DFT results

Formula, Symmetry, Method, Result
ReTlLi2Br8, "P-1, #2", r2SCAN+rVV10 shifted to the HSE06 gap, "linear absorption coefficient (direct transitions, 589 nm) 11 per μm"
GaSb/In0.3125Ga0.6875As0.375Sb0.625 heterostructure on Al0.3125Ga0.6875Sb(001), -, HSE06 + spin-orbit coupling, valence band lineup (GaSb measured from In0.3125Ga0.6875As0.375Sb0.625) 0.111 eV; calculated Eg(In0.3125Ga0.6875As0.375Sb0.625) 0.253 eV
Fe2O7C2, "C2/c, #15", r2SCAN + spin-orbit coupling, anisotropy constant K 0.012 MJ/m³; E_MCA 0.0052 meV per magnetic atom
Cu3PtLa2Ge4, "P-4m2, #115", DFT-r2SCAN, electric field gradient (EFG) Vzz at platinum nuclei -5.98 ×10²¹ V/m²; asymmetry parameter of the electric field gradient at Pt 0.00